Calculated properties

We ran optB88-vdW//rev-vdW-DF2 on the reaction CH3CH* + O* → CH3C* + OH* on Ru(0001) (remark: the same calculation in rev-vdW-DF2 missed its lab check) and found that its ΔE‡ from the separately adsorbed reactants is 1.59 eV.
When the reaction Ni(dmap)* + H* → Ni* + Hdmap* on Ni-terminated δ-Ni2Si(100) (axes b < a < c) (Hdmap: 1-dimethylamino-2-propanol, dmap: 1-dimethylamino-2-propoxide) is calculated with optB88-vdW//rev-vdW-DF2 (remark: the same calculation in rev-vdW-DF2 missed its lab check; the saddle is only one stage's, and another may be higher; DFT didn't follow the whole path), the ΔE‡ from the separately adsorbed reactants is 1.36 eV.
We ran rev-vdW-DF2 on the reaction CoCp(CO)2* + H* → Co(CO)2* + CpH* on Co/Si-terminated CoSi(100) (remark: this method missed its lab check; only an estimate, as no saddle converged) and found that its ΔE‡ from the separately adsorbed reactants is 1.15 eV.
When the reaction WBr$_2$* + H* → WBr* + HBr* on the W(110) surface is calculated with r²SCAN+rVV10//rev-vdW-DF2 (remark: the same calculation in rev-vdW-DF2 missed its lab check; probably too high; only an estimate, as no saddle converged), the ΔE‡ from the separately adsorbed reactants is 3.29 eV.
When the surface reaction Al(CH3CH(CH2)CH3)2(ads) + RuCl2(CO)3(ads) → Al(CH3CH(CH2)CH3)2Cl(ads) + RuCl(CO)3(ads) on Al-terminated RuAl(100) is calculated with r²SCAN+rVV10//rev-vdW-DF2 (remark: the same calculation in rev-vdW-DF2 missed its lab check), the ΔE‡ from the separately adsorbed reactants is 0.78 eV.
We ran rev-vdW-DF2 on the reaction Ti(NH)F$_2$* + H* → Ti(NH)F* + HF* on the N/Ti-terminated TiN(100) surface (remark: this method missed its lab check; freeing the products takes more than this barrier; a reactant or product has no intact minimum) and found that its ΔE‡ from the separately adsorbed reactants is 1.88 eV.
We ran optB88-vdW//rev-vdW-DF2 on the reaction CHCHCHCCCHO* + O* → CCHCHCCCHO* + OH* on the Ir(211) surface (remark: the same calculation in rev-vdW-DF2 missed its lab check) and found that its ΔE‡ from the separately adsorbed reactants is 1.88 eV.
We ran RPBE//rev-vdW-DF2 on the reaction Al(N(CH3)2)2* + TiI4* → Al(N(CH3)2)2I* + TiI3* on Al-terminated γ-TiAl(110) (remark: may include the slab's own magnetism; an adsorbed state has a lower form, perhaps behind a barrier; the program warned about an electronic state; close to its periodic image, so may depend on the cell's size; a lower minimum lies just before the saddle; the top lies below the separated reactants or products) and found that its ΔE‡ from the separately adsorbed reactants is -0.51 eV.
We ran rev-vdW-DF2 on the surface reaction NH$_2$_ads + O_ads → NH_ads + OH_ads on Si-terminated tetragonal MoSi$_2$(112) (remark: this method missed its lab check; a much lower path may exist) and found that its ΔE‡ from the separately adsorbed reactants is 1.10 eV.
We ran optB88-vdW//rev-vdW-DF2 on the reaction CH3C(CH3)N* + O* → CH3C(CH2)N* + OH* on Co(0001) (remark: the same calculation in rev-vdW-DF2 missed its lab check) and found that its ΔE‡ from the separately adsorbed reactants is 1.03 eV.
When the reaction CCHC(C)O* + O* → CCC(C)O* + OH* on Mo(321) is calculated with optB88-vdW//rev-vdW-DF2 (remark: the same calculation in rev-vdW-DF2 missed its lab check), the ΔE‡ from the separately adsorbed reactants is 1.90 eV.
We ran rev-vdW-DF2 on the reaction H2O* + Cl* → HCl* + OH* on Si-terminated NbSi2(10-12) (remark: this method missed its lab check) and found that its ΔE‡ from the separately adsorbed reactants is 0.59 eV.
We ran RPBE//rev-vdW-DF2 on the reaction ScHCp2* + H* → ScCp2* + H2* on Al/Sc-terminated Al3Sc(111) (remark: only an estimate, as no saddle converged) and found that its ΔE‡ from the separately adsorbed reactants is 1.01 eV.
We ran optB88-vdW//rev-vdW-DF2 on the elementary step *AlF + *H → *Al + *HF on the Al-terminated (110) surface of Al$_3$Ti (remark: the same calculation in rev-vdW-DF2 missed its lab check; a lower path, on which other bonds change too, may exist) and found that its ΔE‡ from the separately adsorbed reactants is 2.17 eV.
When the reaction Rh(acac)* + H* → Rh* + Hacac* on Rh(211) (Hacac: acetylacetone (enol), acac: acetylacetonate) is calculated with RPBE//rev-vdW-DF2 (remark: the saddle is only one stage's, and another may be higher; DFT didn't follow the whole path), the ΔE‡ from the separately adsorbed reactants is 1.08 eV.
When the reaction of Al(CH$_3$CH(CH$_2$)CH$_3$)2* with TaF$_5$* to form Al(CH$_3$CH(CH$_2$)CH$_3$)2F* and TaF$_4$* on Al-terminated Al$_3$Ta(110) is calculated with rev-vdW-DF2 (remark: this method missed its lab check), the ΔE‡ from the separately adsorbed reactants is 0.01 eV.
When the elementary step Mo(NH)Cl$_3$* + H* → Mo(NH)Cl$_2$* + HCl* on β-Mo$_2$N(001) with mixed Mo/N termination is calculated with r²SCAN+rVV10//rev-vdW-DF2 (remark: the same calculation in rev-vdW-DF2 missed its lab check; the program warned about an electronic state; the saddle is mainly another motion than the bond's breaking), the ΔE‡ from the separately adsorbed reactants is 2.93 eV.
We ran RPBE//rev-vdW-DF2 on the reaction CCHCHO* + O* → CCHCO* + OH* on the Cu(111) surface and found that its ΔE‡ from the separately adsorbed reactants is 1.05 eV.
When the reaction HCl* + O* → OH* + Cl* on Si-terminated C49-TiSi2(021) (axes a < c < b) is calculated with RPBE//rev-vdW-DF2, the ΔE‡ from the separately adsorbed reactants is 0.08 eV.
When the reaction PtF6* + Si* → PtF5* + SiF* on Si-terminated PtSi(011) (axes b < a < c) is calculated with optB88-vdW//rev-vdW-DF2 (remark: the same calculation in rev-vdW-DF2 missed its lab check; the surface itself rearranges; DFT didn't follow the whole path), the ΔE‡ from the separately adsorbed reactants is 0.66 eV.